DFT results

Crystal, System, Theory, Remark, Ionisation energy [eV]
CuI, 2D sheet, rSCAN, -, 4.98
NaNbCl6, "2D sheet, biaxial strain ε∥ = +1.5%", DFT (PBEsol), -, 7.68
WTe2, 2D sheet, DFT (PBE), -, 4.56
PtSe2, 2D sheet, DFT (PBEsol), -, 5.72
Sb2Se3, 2D sheet, DFT (PBEsol), -, 5.16
PbBr2, "2D sheet, biaxial strain ε∥ = +1.2%", BLYP, -, 6.72
ordered Sn0.5Ge0.5Se, "2D sheet, εxx = +2%, other strain components zero, x ∥ shortest lattice vector", rev-vdW-DF2, "doubtful: the k-points may have missed a band edge, or a crossing of bands", 5.13
LiBiCl4, 2D sheet, DFT (PBEsol), -, 7.54
CoBrCl, "sheet, +1.5% biaxial strain in its plane", r2SCAN meta-GGA, -, 6.82
InGaSe3, "2D sheet, uniaxial ΔL/L0 = +2% along the in-plane direction orthogonal to a shortest lattice vector", DFT-LDA, doubtful, 6.35
GeSe, "2D sheet, biaxial strain ε∥ = +1.5%", PBEsol+SOC, -, 4.54
WSe2, 2D sheet, HSE06 hybrid DFT, -, 5.47
O3Br, 2D sheet, r2SCAN meta-GGA, -, 8.53
BiAsSTe2, "2D sheet, constrained to the BiSbSTe2 lattice", DFT-LDA, doubtful, 5.55
InS, sheet, HSEsol, -, 7.01
WSeTe, "2D sheet, biaxial strain ε∥ = +4.8%", rev-vdW-DF2, doubtful, 5.35